orthorhombic CGdOs₂P (Cmcm, no. 63) by r2SCAN -> d(log moment)/d(log volume) 0.02, bulk modulus 223 GPa
FeCo3 (Fm-3m) by r2SCAN -> d(log moment)/d(log volume) 0.43, bulk modulus 201 GPa
tetragonal AuLaSr₂ (P4mm, no. 99) by r2SCAN -> d(log moment)/d(log volume) 0.13, bulk modulus 24.8 GPa
hexagonal Cu₃La₇ (P6₃mc, no. 186) by r2SCAN -> d(log moment)/d(log volume) 1.12, bulk modulus 35.4 GPa
orthorhombic C₄Dy₂Fe (Ibam, no. 72) by r2SCAN (remark: 4f moments left out) -> d(log moment)/d(log volume) 3.49, bulk modulus 153 GPa
orthorhombic CoPtZr₂ (Amm2, no. 38) by r2SCAN -> d(log moment)/d(log volume) 3.11, bulk modulus 151 GPa
orthorhombic CoPt₃Y₄ (Pmm2, no. 25) by r2SCAN -> d(log moment)/d(log volume) 1.02, bulk modulus 92.6 GPa
tetragonal CrPd₆Te (P4/mmm, no. 123) by r2SCAN -> d(log moment)/d(log volume) 0.50, bulk modulus 156 GPa
orthorhombic Fe₆NiV₅ (Immm, no. 71) by r2SCAN -> d(log moment)/d(log volume) 1.79, bulk modulus 136 GPa
tetragonal B₂Co₅Si (I4/mcm, no. 140) by r2SCAN -> d(log moment)/d(log volume) 0.97, bulk modulus 246 GPa
tetragonal Au₃CrTi₄ (P4/mmm, no. 123) by r2SCAN -> d(log moment)/d(log volume) 4.44, bulk modulus 133 GPa
tetragonal Mo₄V₅Zn (P4/mmm, no. 123) by r2SCAN -> d(log moment)/d(log volume) 11.3, bulk modulus 194 GPa
orthorhombic AsMnNb (Pnma, no. 62) by r2SCAN -> d(log moment)/d(log volume) 1.45, bulk modulus 154 GPa
monoclinic GaGe₂Ti₈ (C2/m, no. 12) by r2SCAN -> d(log moment)/d(log volume) 3.28, bulk modulus 108 GPa
FeNiPd4 (C2/m) by r2SCAN -> d(log moment)/d(log volume) 0.19, bulk modulus 178 GPa
tetragonal Bi₂CrZr₄ (I4/mcm, no. 140) by r2SCAN -> d(log moment)/d(log volume) 0.99, bulk modulus 71.4 GPa
tetragonal CoGe₂RhSr (I4̄m2, no. 119) by r2SCAN -> d(log moment)/d(log volume) 6.22, bulk modulus 75.4 GPa
cubic gadolinium hexaboride (Pm3̄m, no. 221) by r2SCAN -> d(log moment)/d(log volume) 0.02, bulk modulus 178 GPa [experiment: bulk modulus 190 GPa (single crystal, 298 K, X-ray compression)]
tetragonal Al₂SbY₅ (I4/mcm, no. 140) by r2SCAN -> d(log moment)/d(log volume) 2.93, bulk modulus 56.6 GPa
Fe7Ge (I4/mmm) by r2SCAN -> d(log moment)/d(log volume) 0.61, bulk modulus 158 GPa
orthorhombic Cr₂NiPt₆ (Fmmm, no. 69) by r2SCAN -> d(log moment)/d(log volume) 1.16, bulk modulus 229 GPa
Ba3Sr7In4 (C2/m) by r2SCAN -> d(log moment)/d(log volume) 2.70, bulk modulus 13.8 GPa
orthorhombic BaCo₂In₃ (Cmcm, no. 63) by r2SCAN -> d(log moment)/d(log volume) 0.59, bulk modulus 60.2 GPa
Hf3Co2Cu (P4/mmm) by r2SCAN -> d(log moment)/d(log volume) 1.71, bulk modulus 144 GPa